[DFT-r2SCAN] RbMo₃S₃ (space group P6₃/m): principal component of the electric field gradient at the rubidium site = 2.41 ×10²¹ V/m², EFG asymmetry parameter η at the Rb site = 0.00, Rb NQCC (absolute value) = 7.79 MHz, highest pure quadrupole resonance frequency of rubidium = 3.90 MHz, principal component of the electric field gradient at the molybdenum site = 6.78 ×10²¹ V/m², EFG asymmetry parameter η at the Mo site = 0.77
[DFT-r2SCAN] SrCu₂F₁₁ (space group I4/mcm): principal component of the electric field gradient at the strontium site = 0.018 ×10²¹ V/m², EFG asymmetry parameter η at the Sr site = 0.00, Sr NQCC (absolute value) = 0.133 MHz, highest pure quadrupole resonance frequency of strontium = 0.022 MHz, principal component of the electric field gradient at the copper site = -10.9 ×10²¹ V/m², EFG asymmetry parameter η at the Cu site = 0.00
[DFT-r2SCAN] Y₃GaN₂ (space group P6₃/mmc): principal component of the electric field gradient at the gallium site = -20.5 ×10²¹ V/m², EFG asymmetry parameter η at the Ga site = 0.00, Ga NQCC (absolute value) = 84.8 MHz, highest pure quadrupole resonance frequency of gallium = 42.4 MHz, principal component of the electric field gradient at the nitrogen site = 0.21 ×10²¹ V/m², EFG asymmetry parameter η at the N site = 0.00
[DFT-r2SCAN] SrLa₄Si₃O₁₃ (space group P6₃): principal component of the electric field gradient at the strontium site = -6.76 ×10²¹ V/m², EFG asymmetry parameter η at the Sr site = 0.00, Sr NQCC (absolute value) = 49.8 MHz, highest pure quadrupole resonance frequency of strontium = 8.31 MHz, principal component of the electric field gradient at the silicon site = 0.91 ×10²¹ V/m², EFG asymmetry parameter η at the Si site = 0.97
[DFT-r2SCAN] BaCa2MgZn4 (space group R-3m): principal component of the electric field gradient at the barium site = -7.08 ×10²¹ V/m², EFG asymmetry parameter η at the Ba site = 0.00, Ba NQCC (absolute value) = 40.4 MHz, highest pure quadrupole resonance frequency of barium = 20.2 MHz, principal component of the electric field gradient at the calcium site = 2.52 ×10²¹ V/m², EFG asymmetry parameter η at the Ca site = 0.00
[DFT-r2SCAN] MnPd₂O₆ (space group Pnnm): principal component of the electric field gradient at the manganese site = 2.59 ×10²¹ V/m², EFG asymmetry parameter η at the Mn site = 0.31, Mn NQCC (absolute value) = 20.7 MHz, highest pure quadrupole resonance frequency of manganese = 6.08 MHz
[DFT-r2SCAN] La₃AlVS₇ (space group P6₃): principal component of the electric field gradient at the lanthanum site = -10.6 ×10²¹ V/m², EFG asymmetry parameter η at the La site = 0.87, La NQCC (absolute value) = 52.9 MHz, highest pure quadrupole resonance frequency of lanthanum = 10.4 MHz, principal component of the electric field gradient at the aluminum site = -0.31 ×10²¹ V/m², EFG asymmetry parameter η at the Al site = 0.00
[r²SCAN+rVV10] WMo2Te4Se2 (space group P-6m2): principal component of the electric field gradient at the selenium site = -10.6 ×10²¹ V/m², EFG asymmetry parameter η at the Se site = 0.00